bare CoO(100) surface, reaction Co* + 2 CF3COOH(g) → Co vacancy holding 2 H + Co(CF3COO)2(g) at a top Co atom (originally bonded to 5 O), 1.42 nm² cell by HSE06-D3(BJ)//r2SCAN+rVV10 (remark: r2SCAN+rVV10 missed its lab check on which materials etch; a structure isn't fully relaxed) => ΔE_overall per atom removed 0.70 eV
HfZrO4 (No. 7), O(i) defect, net spin 1 μB at charge -1 and 0 μB at charge -2 by HISS (remark: one charge is never the lowest (negative U); such barriers missed their lab check, and real ones can be far lower) => classical barrier for electron capture at charge state -1 (configuration-coordinate diagram) 0.59 eV, Marcus barrier height for electron trapping at the defect with charge -1 0.78 eV
V_O–H complex near the m-HfO2(001)/a-SiO2 interface, 0.6 Å into the amorphous SiO2 from interface 1 by r²SCAN (remark: one site in one model; not checked against measurements) => E_b(H) at constant q = +1 (vs. free H atom, E_b > 0 means bound) 3.72 eV, E_b(H) at constant q = 0 (vs. free H atom, E_b > 0 means bound) 2.05 eV, binding energy (positive if bound) relative to a free H atom (Fermi level at mid-gap of monoclinic HfO2) 1.95 eV
HCHO(ad) → CH2(ad) + O(ad) on EtCp/Ir(111) (EtCp precoverage 1.9 × 10¹⁴ cm⁻²), 1.61 nm² cell by optB88-vdW//rev-vdW-DF2 (remark: the same calculation in rev-vdW-DF2 missed its lab check on clean surfaces' barriers; an adsorbed state may be short-lived) => reverse activation energy relative to the separately adsorbed products 1.11 eV
InAlP2 (No. 115), Sb(In) defect by HSE => closest antimony–phosphorus distance, charge state -1 2.58 Å, displacement of Sb from the lattice site in charge state -1 0.71 Å
amorphous oxide with a metal composition of In:Ga:Zn = 3:2:1, O atom (bonded to 1 In and 3 Ga; 2.42 Å from the defect) at interstitial H (charge -1; as H on metal; nearest metals In at 1.8 Å, Ga at 2.0 Å, Zn at 2.0 Å, Ga at 2.8 Å and Ga at 3.1 Å) by r²SCAN (remark: not checked against measurements; a learned potential made the glass; usually not the lowest form at this charge; without the cell's charged background, about 0.2 eV higher per unit of positive charge; with the core hole its sign may differ) => initial-state O 1s core-level binding energy shift relative to the O average in the defect-free film 0.29 eV, O 1s binding energy shift in the initial-state approximation, relative to the same atom without the defect -0.29 eV
Al2O3 on (001) germanium, O atom (bonded to 1 Al at 1.86 Å and 2 Ge at 1.91 to 1.93 Å; 4.2 Å from the defect's centre; 0.6 Å into the amorphous Al2O3 from the interface) at a Ge dangling bond (backed by three Ge) with N in place of the Ge (charge -2; 1.2 Å into the Ge from the interface) in a stack by PBEsol ΔSCF on HSE06 geometries (remark: atoms' shifts narrowly missed their lab check; one small model of the interface) => O 1s binding energy shift relative to the average inside the defect-free amorphous Al2O3 0.21 eV, initial-state component of the O 1s binding-energy shift, referenced to the average peak position inside the pristine a-Al2O3 1.63 eV, final-state contribution to the O 1s core-level shift relative to the mean line inside defect-free amorphous Al2O3 -1.42 eV
reaction SiH3Cl* → SiH2Cl* + H* on Si-terminated PtSi(011) (axes b < a < c) precovered with 4.4 PF3 per nm², 1.58 nm² cell by harmonic transition-state theory on RPBE//rev-vdW-DF2 (remark: the layer rearranges into a lower form than its reference; the layer has a lower arrangement that the search missed; counts from the reactant's rearranged layer; the search may have missed a lower arrangement of the layer; the reactant is unbound in this method, so this means little) => log10 of the rate constant of the forward reaction in s⁻¹ at 200 °C 7.6, log10 of the rate constant of the forward reaction in s⁻¹ at 300 °C 8.2, log10 of the rate constant of the forward reaction in s⁻¹ at 400 °C 8.6
fluorine interstitial in low-density a-InGaZnO4 with a density of 5.53 g cm⁻³, mean over sites by DD-PBE0 (remark: a learned potential made the glass; not checked against measurements; a lower hop is often missed; one hop doesn't show how mobile it is) => smallest single-hop migration energy barrier for F at charge -1 1.15 eV
Si(OEt)4 adsorbed on Si0.5Ge0.5(100), with OH on each dimer's Si and H on its Ge, on alternate sides of the row, coverage 0.82 per nm², intact by RPBE-D3//r2SCAN+rVV10 (remark: not checked against measurements; one random arrangement of the alloy) => ΔE_ads (negative means binding) -0.95 eV
elementary step SiH3Cl* → SiH2Cl* + H* on the Si termination of NbSi2(10-12) at 5.2 nm⁻² I precoverage, 1.53 nm² cell by RPBE//rev-vdW-DF2 (remark: the saddle has no imaginary mode on a rigid slab; the layer rearranges into a higher form than its reference, and a lower one may exist; getting through the layer probably has a higher barrier; it binds differently on the clean surface) => change in transition-state energy from the clean surface, with both energies relative to the gas 0.73 eV
Nb7B4C4 (Immm), r2SCAN structure, axes a < b < c by r2SCAN + spin-orbit coupling => mean Fermi velocity v_F 5.84 ×10⁵ m/s
COOH on CO/Ru(0001) at a precoverage of 5.9 CO/nm², 1.02 nm² cell by rev-vdW-DF2 => shortest interfacial O–Ru bond, adsorbate O to surface Ru 2.13 Å, shortest interfacial C–Ru bond, adsorbate C to surface Ru 2.06 Å, longest intra-adsorbate O-C bond length 1.32 Å, intra-adsorbate O–H bond length 0.99 Å
zinc-blende InAs (F-43m), Au on In's site, neutral, 2 unpaired electrons, 1e20 defects/cm³ by PBEsol (partly with r2SCAN force constants) + T-matrix and Boltzmann transport (remark: the same calculation in r2SCAN missed its lab check; leaves out scattering by the defect's spin or reorientation; from a small supercell, whose images affect the defect strongly; the host's gap nearly or wholly closes in this functional) => 200 K lattice thermal conductivity 12.9 W/(m K), 400 K lattice thermal conductivity 7.46 W/(m K), 600 K lattice thermal conductivity 5.21 W/(m K)
alpha-Al2O3 (No. 167), Ca(Al)–La(Al) center, in its lowest form at each charge by DD-r2SCAN (remark: not checked against measurements) => Ω_rel at q = 0 28.4 Å^3
Ga2O3 in the amorphous state, O atom (bonded to 3 Ga; 3.72 Å from the defect) at an O vacancy holding one H (charge -1; as H on metal; the missing O was bonded to 3 Ga; nearest metals Ga at 1.6 Å, Ga at 1.9 Å, Ga at 2.1 Å, Ga at 3.2 Å and Ga at 3.4 Å) by r²SCAN (remark: not checked against measurements; a learned potential made the glass; metals trap two of the electrons; without the cell's charged background, about 0.2 eV higher per unit of positive charge; with the core hole its sign may differ) => initial-state O 1s core-level binding energy shift relative to the O average in the defect-free film 0.17 eV, O 1s binding energy shift in the initial-state approximation, relative to the same atom without the defect 0.18 eV
TiN(001)/a-Al2O3/TiN(001) stack, Ti atom (bonded to 1 O at 1.97 Å and 5 N at 2.05 to 2.21 Å; bonded to the added O; in the electrode's outer plane) at interstitial O (1.9 Å into the amorphous Al2O3 from the electrode's outer plane) in a stack by PBEsol ΔSCF on r2SCAN geometries (remark: atoms' shifts narrowly missed their lab check; one small model of the interface; the stack has a lower, rebuilt form; includes a wider rearrangement of the stack) => XPS binding-energy shift of Ti 2p from the same atom's defect-free value 0.24 eV, initial-state Ti 2p binding energy shift relative to the same atom in the defect-free structure 0.25 eV, final-state relaxation contribution to the Ti 2p BE shift vs. the same atom with no defect -0.01 eV
Ga at the coincidence interface of Cu(111) with β-Si3N4(0001), one solute atom per 0.50 nm², matched at 9:1 surface cells, rotated by 0°, Si3N4 strained by -0.3% and -0.3% by r²SCAN (remark: not checked against measurements; an idealized interface, with no sites tried inside the Si3N4; the fracture surfaces are metastable; may not be fully relaxed; the conductor would break within itself first; holds only for this coverage, as the guest rebuilds the face; includes a transfer of charge that parted faces wouldn't have) => free-surface segregation energy, solute on the Si3N4 fracture surface, referenced to a substitutional site in bulk copper (negative if bound) -1.08 eV
Ni3Si (No. 221), vacancy-mediated Nb diffusion, on Ni's site, paired with a vacancy of Ni by r²SCAN (remark: not checked against measurements; an upper bound; activation energies built on it missed their lab check) => barrier to long-range 3D migration 1.14 eV, highest saddle-point energy for solute jumps, relative to the most stable solute–vacancy pair 0.32 eV
shorted FeCAP made of (001)-oriented Pca21 HfO2 and Mo(110) electrodes, 8 cation planes thick, bcc Mo strained to fit the film, abrupt single-domain model, polarization counted from cubic fluorite, with 1 O removed for each outermost cation at its top interface, polarized away from the top interface, at the interface that the polarization points toward by r2SCAN+rVV10 (remark: not checked against measurements) => areal density of contacts between oxygen in the film and molybdenum in the electrode 8.9 per nm², min. contact length (film O to electrode Mo) 2.06 Å, mean interfacial bond length between film O and electrode Mo 2.13 Å, areal density of contacts between hafnium in the film and molybdenum in the electrode 28.0 per nm², min. contact length (film Hf to electrode Mo) 2.81 Å, mean interfacial bond length between film Hf and electrode Mo 3.22 Å
second intermediate in the aqueous cleavage of the Si-O bond of Si(OH)3-OSi(CH3)3 (a cluster model of a silylated oxide or low-k film) by HF, 3 further explicit waters, etchant at 1 mol/L, associative path; at this point: adduct by B3LYP-D4/C-PCM => Si–O distance to the leaving group 1.859 Å, silicon–fluorine distance in the new bond 1.717 Å, angle between the newly bound group and the leaving group at the reaction center 180 degrees
a-SiO2 (4.1 OH/nm²), band of the rock of CH2 bonded to C and Si (mixed with the rock of CH2 bonded to two C; one mode per cell) at the reacting site after the step O-H* + O-Si(nPr)Cl2* → (O)2Si(nPr)Cl* + HCl (earlier: Si(nPr)Cl3 binds at O-H and loses Cl as HCl), 1.5 nm² cell by r2SCAN+rVV10 (remark: one small patch, and a learned potential made the glass; the product may have lower forms; less sure, as it couples to atoms that were held) => assigned motion's contribution to the vibrational band 52 %
interstitial oxygen near the interface between amorphous HfO2 and monolayer MoS2, 0.0 Å into the monolayer MoS2 from interface 2, bonded to 1 Hf + 1 S at charge 0, bonded to 1 Hf + 1 S at charge -2 by HSE06+D3(BJ) (remark: one site in one model; this method missed its lab check) => isotropic 95Mo hyperfine splitting constant of the atom bearing the most spin density, in the -1 charge state -3.9 MHz
MnCl2(10-14), reaction Mn* + 2 Cl* + 2 HNMe2(g) → Mn vacancy + Mn(NMe2)2(g) + 2 HCl(g) at a top Mn atom (originally bonded to 5 Cl), 1.58 nm² cell by RPBE//r2SCAN+rVV10 (remark: r2SCAN+rVV10 missed its lab check on which materials etch) => ΔE_overall per atom removed 3.67 eV